Computed values

r2SCAN run on antiperovskite SnSr3O (Pm-3m) finished: E_form = -1.70 eV/atom
optB86b-vdW run on ordered Mo0.75W0.25C (Cm) (remark: doubtful: it includes the strain energy of another functional's geometry) finished: E_form = 0.23 eV/atom